Calculated properties

[DFT-r2SCAN] Zn at the Mo/TiN coincidence phase boundary, (110) plane of Mo against the N-terminated (111) plane of TiN, substituting on the most compressed Mo site, one solute atom per 0.98 nm², matched at 14:13 surface cells, rotated by 0.8°, TiN strained by 0.2% and -2.7% (remark: not checked against measurements; an idealized interface, with no sites tried inside the TiN): segregation energy from a substitutional site in bulk Mo (negative if bound) = 0.57 eV
[rev-vdW-DF2] the reaction Ir(cyclo[C(CH2)CHCHCHCH])(chd)* → Ir(chd)* + cyclo[C(CH2)CHCHCHCH]* on Ir(100), chd: 1,3-cyclohexadiene (remark: the barrier may be far too high, as the path may not begin at the reactant's lowest pose): Ir-C distance in the transition state (breaking bond) = 2.81 Å, magnitude of the transition state's imaginary frequency (rigid slab) = 62 cm-1, net Bader charge on the adsorbate in the transition state = -0.23 e, zero-point correction to the forward barrier = -0.01 eV
[PBE0-D3(BJ)/SMD//B3LYP-D4] Si–O bond cleavage in the aluminum silicate cluster model SiF3–OAl(OH)2(H2O) by F⁻ in aqueous solution, 3 additional explicit water molecules, 1 M etchant, associative mechanism (remark: this method missed its lab check; in ωB97M-V/SMD it lies below a neighboring minimum, so is no barrier from that side; includes the metal's uptake of water; the metal may hold too few waters; forms with a further bridge, which can be much lower, were left out): Gibbs energy of the fourth transition state relative to the separated reactants (H transfer, 25 °C) = -24.0 kJ/mol
[HSE06 on r²SCAN geometries] crystalline InGaZnO4 (R3m) at a substitutional Ta doping level of 1.4×10²¹/cm³ (Zn-site fraction 11.1%), layered Ga/Zn ordering, periodically repeated neutral impurities of C_s symmetry, r2SCAN lattice of the pure host crystal, spin-orbit coupling not included (remark: not checked against measurements; another form is close in energy, and other methods may prefer it): shift of the valence band edge on doping (aligned at the host's cores) = -0.188 eV, spectral weight kept by the valence band edge = 55 %, share of the valence band edge on Ta = 0.2 %, shift of the conduction band edge on doping (aligned at the host's cores) = -0.319 eV, spectral weight kept by the conduction band edge = 99 %, share of the conduction band edge on Ta = 0.9 %
[RPBE on rescaled r²SCAN geometries] one additional F atom incorporated in an amorphous Ta4N matrix, one cell, most stable site, distances to neighboring Ta atoms 2.06, 2.16 and 2.19 Å, without ZPE correction (remark: not checked against measurements; a most stable site has a host atom moved to another place, and a lower one may have been missed; a learned potential made the glass): solution energy at the most stable site (per atom, from F2 gas) = -2.40 eV
[rev-vdW-DF2] bond cleavage in Mo(NH3)(PF3)3* yielding Mo(NH2)(PF3)3* and H* on the Mo/N-terminated (001) facet of β-phase Mo2N (remark: this method puts whole depositions too far uphill): reaction energy (each species adsorbed separately) = -1.31 eV
[r²SCAN+rVV10] layered hexagonal (held flat) AlN with O on 6.25% of the anion sites and compensating vacancies on 2.08% of the cation sites, clamped to the wurtzite phase's (0001) plane at 0% biaxial strain, Al47N45O3 cell (remark: not checked against measurements): lattice constant a = 3.104 Å, lattice constant c = 4.378 Å
[ωB97M-V/SMD//B3LYP-D4] first transition state in the aqueous cleavage of the Si-O bond of Si(C2H5)(CH3)2-OSiH3 (a cluster model of a silylated oxide or low-k film) by OH⁻, 3 further explicit waters, etchant at 1 mol/L, associative path; at this point: Si-O forms: Si-O Wiberg bond order (bond to the leaving group) = 0.58, intrinsic atomic orbital charge on the central Si = 1.52 e, intrinsic atomic orbital charge on the leaving O = -1.03 e, Si-O Wiberg bond order (forming bond) = 0.19